Computed values

Formula & Space group & Case & Method & Remark & Enthalpy of formation [eV per atom] \\
\hline
AgAuIn4 & Ama2 & - & r2SCAN meta-GGA & - & -0.08 \\
CaO$_4$ & C2/c & - & SevenNet-l3i5 (machine-learned potential) & doubtful: it relaxed to a cell whose proportions differ from the given one's by over 8% & -1.06 \\
FePd$_8$ & I4/mmm & ferromagnetic configuration & MS1 & doubtful: it includes the strain energy of another functional's geometry & -0.11 \\
MoFe$_2$Ni$_5$ & I4/mmm & - & DFT (PBEsol) & doubtful & 0.02 \\
LuAl$_2$CNO & R-3m & - & r2SCAN meta-GGA & - & -1.81 \\
Rb$_2$K$_2$CdBi$_2$ & R-3m & - & SevenNet-l3i5 (machine-learned potential) & - & -0.39 \\
ScGe2 & Cmcm & - & r2SCAN meta-GGA & - & -0.58 \\
MnNi$_6$Sn & P4/mmm & - & DFT (PBEsol) & - & -0.14 \\
AgPSe & Pnma & - & MACE-MPA-0 (machine-learned potential) & - & -0.07 \\
Mg$_3$SiS$_2$F$_6$ & P-3m1 & - & DFT-LDA & doubtful: it includes the strain energy of another functional's geometry & -2.71 \\
Y$_5$CN$_4$ & I4/m & - & WC & doubtful: it includes the strain energy of another functional's geometry & -1.69 \\
TiReSTe$_3$ & P3m1 & - & DFT-LDA & - & -0.35 \\
LiMnO$_4$ & Cmcm & - & DFT (PBEsol) & - & -1.53 \\
Y$_2$TaNbN$_4$O$_2$ & Pm & - & MACE-MPA-0 (machine-learned potential) & - & -1.93 \\
ReTe$_2$ & P6$_3$/mmc & - & DFT (PBEsol) & doubtful: it includes the strain energy of another functional's geometry & 0.22 \\
Hf2ZrSiSe8 & P-42m & - & HSE06 hybrid DFT & - & -1.03 \\
LaRu$_3$Ni$_2$ & P6/mmm & - & RPA@r2SCAN & - & 0.01 \\
BiInF$_6$ & P3 & - & r2SCAN meta-GGA & - & -2.66 \\
KZrS2 & R-3m & - & r2SCAN meta-GGA & - & -1.77 \\
V$_2$Pd$_2$GeSi & Pmc2$_1$ & - & DFT (PBEsol) & - & -0.46 \\
TaCr$_2$AlC$_2$ & P6$_3$/mmc & - & DFT (PBEsol) & - & -0.33 \\
VFe$_3$ & Pm-3n & - & RPA@PBEsol & doubtful: it includes the strain energy of another functional's geometry & -0.05 \\
CdGaSbSe & R3m & - & DFT-LDA & doubtful: it includes the strain energy of another functional's geometry & -0.32 \\
CaAgBi$_2$ & P4/nmm & - & HSE06 hybrid DFT & - & -0.43 \\
Ca$_2$Ni$_3$CuSnSi & P3m1 & - & SOGGA & - & -0.36 \\
Hf$_6$RhPb$_2$ & P-62m & - & DFT (PBEsol) & - & -0.30 \\
Sc4CoNi3Ga8 & Cm & - & SevenNet-l3i5 (machine-learned potential) & - & -0.63 \\
Sn$_3$SSe$_3$Te$_2$ & P3m1 & P3m1-ordered, unlike-pair fraction 0% & HSE06+D3(BJ) & doubtful: it includes the strain energy of another functional's geometry & -0.31 \\
AuSn$_2$Bi & R-3m & - & r2SCAN meta-GGA & - & 0.10 \\
Mg$_4$ZnCdSe$_6$ & C2 & - & DFT (PBEsol) & - & -0.97 \\
CaInZnSi$_2$ & I-4m2 & - & DFT (PBEsol) & - & -0.13 \\
Cu$_4$In$_3$Sn$_3$ & P3m1 & - & DFT-LDA & doubtful: it includes the strain energy of another functional's geometry & -0.02 \\